Simulation summary

DFT (r2SCAN) run on WP₂ (#12) finished: density of states within about 0.2 eV of the Fermi level = 0.270 states/eV per atom
AM05 run on Cs₂OsCl₆ (#225) finished: density of states within about 0.2 eV of the Fermi level = 0.745 states/eV per atom, spin polarisation near the Fermi level = -99.96 %, largest spin moment on one atom = 1.375 μB
DFT (PBEsol) run on YAlSi, thin (110)-oriented layer, around 7 Å in thickness, indices relative to the ordered structure's axes, outermost Al exchanged for In finished: density of states within about 0.2 eV of the Fermi level = 0.467 states/eV per atom
DFT (PBEsol) run on Au₄Cu₅Zn (#12) finished: density of states within about 0.2 eV of the Fermi level = 0.287 states/eV per atom, shear modulus (Hill average) = 40.04 GPa, Young's modulus (Hill average) = 111.1 GPa, Poisson's ratio (Hill average) = 0.388, longitudinal speed of sound in a polycrystal = 3.949 km/s, transverse speed of sound in a polycrystal = 1.692 km/s
hybrid DFT (HSE06) run on Mn₂Au₃Al (#99) finished: density of states within about 0.2 eV of the Fermi level = 0.215 states/eV per atom, spin polarisation near the Fermi level = 9.49 %, largest spin moment on one atom = 4.446 μB
SCAN+rVV10 run on Si₂C (010) surface (#10), 7.7 Å thick film finished: density of states within about 0.2 eV of the Fermi level = 0.265 states/eV per atom
DFT (r2SCAN) run on Sc₂S (101̄0) surface (#194), 11.9 Å thick film finished: density of states within about 0.2 eV of the Fermi level = 1.223 states/eV per atom
DFT (r2SCAN) run on Ti₄Fe (100) surface (#87), 7.1 Å thick film finished: density of states within about 0.2 eV of the Fermi level = 1.268 states/eV per atom
DFT-LDA run on Zr3C (R-3m) finished: density of states within about 0.2 eV of the Fermi level = 1.107 states/eV per atom, mean Fermi velocity = 2.673 10⁵ m/s
DFT (PBEsol) run on TiTaW (112̄0) surface (#156), 4.5 Å thick film finished: density of states within about 0.2 eV of the Fermi level = 1.516 states/eV per atom
HSEsol run on Mg₄Pt₂InAl (112̄0) surface (#187), 6.7 Å thick film finished: density of states within about 0.2 eV of the Fermi level = 0.427 states/eV per atom
r2SCAN+SOC run on VW (110) surface (#129), 8.7 Å thick film finished: density of states within about 0.2 eV of the Fermi level = 0.915 states/eV per atom
hybrid DFT (HSE06) run on SrTiSn₃ (112̄0) surface (#194), 6.9 Å thick film finished: density of states within about 0.2 eV of the Fermi level = 0.543 states/eV per atom
DFT (PBEsol) run on ZrAg₄ (110) surface (#87), 9.2 Å thick film finished: density of states within about 0.2 eV of the Fermi level = 0.599 states/eV per atom
DFT (PBEsol) run on Ni4ZnO5 (C2/m), (100) surface, 12.8 Å film (remark: not the ground state; doubtful: the cells may be in different spin or electronic states, so their differences needn't come from the stated change) finished: density of states within about 0.2 eV of the Fermi level = 0.309 states/eV per atom
DFT (PBEsol) run on SrIrSi (001) surface (#198), 12.9 Å thick film finished: density of states within about 0.2 eV of the Fermi level = 0.508 states/eV per atom
rMS-RPBEl run on Fe₂Al (100) surface (#139), 7.2 Å thick film finished: density of states within about 0.2 eV of the Fermi level = 0.535 states/eV per atom, spin polarisation near the Fermi level = -24.58 %, largest spin moment on one atom = 2.835 μB
HSEsol run on BaRuIrAs₂, thin (100)-oriented layer, thickness ≈ 8 Å, Co substituted for the outermost Ru finished: density of states within about 0.2 eV of the Fermi level = 0.103 states/eV per atom, spin polarisation near the Fermi level = 17.95 %, largest spin moment on one atom = 1.497 μB
DFT-LDA run on MgFeIr₂ (#225) finished: density of states within about 0.2 eV of the Fermi level = 0.537 states/eV per atom, mean Fermi velocity = 3.941 10⁵ m/s, spin polarisation near the Fermi level = 63.35 %, largest spin moment on one atom = 3.109 μB
BEEF-vdW run on Ir₂Co₂NiAl₅ (#10) finished: density of states within about 0.2 eV of the Fermi level = 0.419 states/eV per atom
TASK run on ordered Ba₀.₅Sr₀.₂₅Ca₀.₂₅ (#160) finished: density of states within about 0.2 eV of the Fermi level = 0.816 states/eV per atom, mean Fermi velocity = 3.039 10⁵ m/s
DFT (PBEsol) run on Co3PdNi2 (P3m1), (11-20) surface, 6.3 Å film finished: density of states within about 0.2 eV of the Fermi level = 1.197 states/eV per atom, spin polarisation near the Fermi level = -72.38 %, largest spin moment on one atom = 1.984 μB
DFT (PBEsol) run on PtSeTe (P21/m), (010) surface, 7.8 Å film (remark: doubtful) finished: density of states within about 0.2 eV of the Fermi level = 0.599 states/eV per atom
DFT (PBEsol) run on Pt3Sn4 (C2/m), (001) surface, 5.4 Å film (remark: doubtful) finished: density of states within about 0.2 eV of the Fermi level = 0.653 states/eV per atom
rVV10 run on Mg₂Ge (101̄0) surface (#189), 18.5 Å thick film finished: density of states within about 0.2 eV of the Fermi level = 0.239 states/eV per atom
DFT (PBEsol) run on Nb₂TiVO₈ (010) surface (#65), 10.0 Å thick film finished: density of states within about 0.2 eV of the Fermi level = 0.364 states/eV per atom, spin polarisation near the Fermi level = 94.05 %, largest spin moment on one atom = 1.469 μB
hybrid DFT (HSE06) run on TiNiP (001) surface (#62), 10.3 Å thick film finished: density of states within about 0.2 eV of the Fermi level = 0.512 states/eV per atom
WC run on ScAuGa (112̄0) surface (#194), 8.8 Å thick film finished: density of states within about 0.2 eV of the Fermi level = 0.678 states/eV per atom
optB86b-vdW run on HfB (Cmcm), (001) surface, 9.6 Å film finished: density of states within about 0.2 eV of the Fermi level = 0.724 states/eV per atom
mBEEF run on Zr₄NbPd₃, thin (110)-oriented layer, thickness ≈ 7 Å, Pt substituted for the outermost Pd finished: density of states within about 0.2 eV of the Fermi level = 1.296 states/eV per atom
DFT (PBEsol) run on MgSc₅Pt₄ (#123) (remark: doubtful) finished: density of states within about 0.2 eV of the Fermi level = 0.682 states/eV per atom
vdW-DF-C09 run on Ca₄La (112̄0) surface (#166), 7.6 Å thick film finished: density of states within about 0.2 eV of the Fermi level = 1.153 states/eV per atom